Computed values

Compound  Space group  Case  Theory  Result
HfW4C5  R-3m, #166  -  the RPA on the bulk modulus (on r²SCAN's orbitals)  bulk modulus K calculated within the RPA 363 GPa
BeInAl2SiN5  P2_1, #4  (20-1) surface plane  DFT (r2SCAN)  surface formation energy 2.02 J m⁻²
Ca(BrO3)2  P-3, #147  -  DFT (r2SCAN)  magnetization M 0.00 Bohr magnetons per atom
Ca3Co3Fe2O12  Ia-3d  -  r²SCAN+U  maximum local magnetic moment 3.51 μ_B; magnetization 0.95 T
LiV2C21S4  P1  -  DFT (r2SCAN)  crystallographic density Dx 2.54 g/cm3; E_hull (compound itself excluded from the hull) 29 meV per atom; cohesive energy (E_coh) 6.80 eV/atom; DOS(EF) 0.07 per eV per atom
MnSb2Se5  P1, #1  -  r²SCAN+rVV10  crystallographic density Dx 5.56 g/cm3; E_hull (compound itself excluded from the hull) 30 meV per atom; cohesive energy (E_coh) 3.23 eV/atom
(NO2)2Zr4(NO3)(PO4)2(OH)F10  P1  -  DFT (r2SCAN)  heat of formation -2.38 eV/atom
AuScGeO5  P2_12_12_1, #19  -  r²SCAN+rVV10  magnetization M 0.00 Bohr magnetons per atom
Zr2FeN  P6_3/mmc, #194  -  DFT-PBEsol  volume 14.3 Å³/atom
Li3Be2(PO4)F4  R3, #146  start: r²SCAN  G₀W₀@r²SCAN  minimum direct gap from r²SCAN-based G₀W₀ 10.51 eV; Eg,dir − Eg (G0W0 on r2SCAN) 0.00 eV
BaCaB4C4  P4/nbm  -  DFT (r2SCAN)  heat of formation -0.37 eV/atom
CdMnO3  Pnma, #62  -  r²SCAN+U  heat of formation -1.62 eV/atom
BeCN2  I-4m2, #119  -  diffusion Monte Carlo on cohesion (with LDA's fixed nodes, against r²SCAN)  cohesive energy correction ΔE_coh from diffusion quantum Monte Carlo -0.13 eV/atom
Co6AlGe  P4/mmm, #123  -  DFT (r2SCAN)  magnetization M 1.15 Bohr magnetons per atom
SrZn2AsP  P2/m, #10  -  DFT (r2SCAN)  crystallographic density Dx 5.03 g/cm3; E_hull (compound itself excluded from the hull) 4 meV per atom; cohesive energy (E_coh) 3.02 eV/atom
Cs6MgSn8  Pa-3, #205  -  DFT (r2SCAN)  crystallographic density Dx 3.75 g/cm3; E_hull (compound itself excluded from the hull) -1 meV per atom; cohesive energy (E_coh) 2.48 eV/atom
ZrAs2O5  P-1, #2  -  r²SCAN+rVV10  crystallographic density Dx 5.05 g/cm3; E_hull (compound itself excluded from the hull) -5 meV per atom; cohesive energy (E_coh) 5.54 eV/atom
RuRhInSb4  P-1, #2  -  r²SCAN+rVV10  magnetization M 0.00 Bohr magnetons per atom
MoMnC  Fdd2  -  DFT (r2SCAN)  crystallographic density Dx 7.65 g/cm3; E_hull (compound itself excluded from the hull) 28 meV per atom; cohesive energy (E_coh) 5.58 eV/atom; DOS(EF) 0.32 per eV per atom
Sb2SiTe4  R-3m  -  HSE06 with spin-orbit coupling  HSE06 band gap including spin-orbit coupling 0.07 eV; valence-band-edge spin splitting calculated with HSE06 0.000 meV; linear spin-splitting coefficient at the valence band maximum (HSE06) 0.00 eV Å; Rashba-like share of the spin pattern at the top of the valence band (HSE06 hybrid functional) 0.00 %; HSE06 spin-splitting energy ΔE at the CBM 0.000 meV; linear spin-splitting coefficient at the conduction band minimum (HSE06) 0.00 eV Å
Mn3Te2Cl4  P2_1/c, #14  -  r²SCAN+rVV10  maximum local magnetic moment 4.33 μ_B; magnetization 0.00 T; ferromagnetic stabilization energy relative to the lowest competing magnetic order -66 meV per magnetic atom
hexagonal MnNiGa  -  -  DFT (r2SCAN)  maximum local magnetic moment 3.75 μ_B; magnetization 1.19 T; abs(P(EF)) 3 %; ferromagnetic stabilization energy relative to the lowest competing magnetic order 77 meV per magnetic atom
Rh(CO2)(CO3)  R32, #155  -  r²SCAN+rVV10  magnetization M 0.00 Bohr magnetons per atom
Co3Cu5  Pmmm, #47  double counting: fixed, bands: pbesol, kelvin: 600  PBEsol+DMFT at 600 K with a fixed double counting, paramagnetic  DMFT gap in the paramagnetic phase 0.0 eV; m*/m_DFT from DMFT 2.37; Sommerfeld parameter γ per f.u. in dynamical mean-field theory (DMFT) 69.1 mJ/(mol K²); max. long-lived local moment mz (DMFT, PM phase) 0.94 μ_B; maximum instantaneous local moment along a single axis (DMFT) 1.64 μ_B
AuGa3O6  Pmna, #53  -  DFT (r2SCAN)  crystallographic density Dx 7.07 g/cm3; E_hull (compound itself excluded from the hull) 81 meV per atom; cohesive energy (E_coh) 4.42 eV/atom
PdSc2O4  Cmce  -  PET-MAD, harmonic, on a structure that the potential relaxed and DFT didn't  MLIP-predicted lowest ω_opt(Γ) (< 0 if imaginary) 97 cm⁻¹; MLIP highest zone-center phonon frequency without the non-analytical correction 654 cm⁻¹; lowest vibrational wavenumber among modes that double the unit cell (machine-learned force field, negative when imaginary) 30 cm⁻¹; imaginary soft-mode frequency from an ML potential (most negative value, 0 if none) 0 cm⁻¹; phonon ω_max (MLIP) 687 cm⁻¹; average phonon frequency from a machine-learning interatomic potential 367 cm⁻¹
BiPd2ZrS6  P2/m, #10  -  r²SCAN+rVV10  maximum local magnetic moment 0.66 μ_B; magnetization 0.01 T; abs(P(EF)) 4 %; ferromagnetic stabilization energy relative to the lowest competing magnetic order -8 meV per magnetic atom
Hg2MnF6  Pca2_1, #29  -  r²SCAN+U+rVV10  heat of formation -2.07 eV/atom
BaCu4N2  Cmmm  -  DFT (r2SCAN)  crystallographic density Dx 6.11 g/cm3; E_hull (compound itself excluded from the hull) 197 meV per atom; cohesive energy (E_coh) 3.98 eV/atom; DOS(EF) 0.14 per eV per atom
Al2V3O6  Fddd, #70  -  r²SCAN+U  volume 9.7 Å³/atom
SrTi3O4  P2_1, #4  -  r²SCAN+U  volume 12.7 Å³/atom
Cu2MnV3S8  R-3m  -  r²SCAN+rVV10  crystallographic density Dx 4.15 g/cm3; E_hull (compound itself excluded from the hull) -10 meV per atom; cohesive energy (E_coh) 4.63 eV/atom; DOS(EF) 0.40 per eV per atom